First-principles data

PBEsol predicts that MnTe [P42/mnm] (remark: not the ground state) has a formation energy per atom of 0.2 eV/atom. In the lab, MnTe (NiAs type, P63/mmc) shows a formation enthalpy of -111.3 kJ/mol.
HSE06 gives Cs2Ag2ZrSe4 [P1] a formation energy per atom of -1.0 eV/atom.
HSE06 gives SrCr2NiF8 [Cmmm] (remark: doubtful: it includes the strain energy of another functional's geometry) a formation energy per atom of -2.9 eV/atom.
PET-MAD-S 1.6 (machine-learned potential) gives Cd3Zn3SeTe5 [P3m1] a formation energy per atom of -0.6 eV/atom.
LDA gives WAlS4 [Cmmm] (remark: doubtful: it includes the strain energy of another functional's geometry) a formation energy per atom of -0.7 eV/atom.
PET-OMat-S (machine-learned potential) gives Co2Ni2SnGe [Pmc21] a formation energy per atom of -0.1 eV/atom.
rev-vdW-DF2 predicts that NdS3 [Cmcm] has a formation energy per atom of -1.3 eV/atom.
PBEsol gives Ge5Si4C3 [Pm] a formation energy per atom of 0.4 eV/atom.
rev-vdW-DF2 gives Ti2TeSe6 [C2/m] a formation energy per atom of -0.7 eV/atom.
PBEsol predicts that LiZrNiIn [P-43m] has a formation energy per atom of -0.3 eV/atom.
PBEsol+D3(BJ) predicts that Ba2LuBiO6 [C2/m] has a formation energy per atom of -2.7 eV/atom.
rev-vdW-DF2 predicts that Ge2O3 [Pnma] has a formation energy per atom of -1.5 eV/atom.
r2SCAN predicts that VMnCoCu [Pmmm] (remark: doubtful) has a formation energy per atom of -0.1 eV/atom.
rev-vdW-DF2 gives ZrPt3S8 [P-3m1] a formation energy per atom of -0.8 eV/atom.
LAK gives Sc2NiAl4Ge2 [I4/mmm] (remark: doubtful: it includes the strain energy of another functional's geometry) a formation energy per atom of -0.5 eV/atom.
r2SCAN gives ordered MgS0.5Te0.5 [P1] a formation energy per atom of -1.3 eV/atom.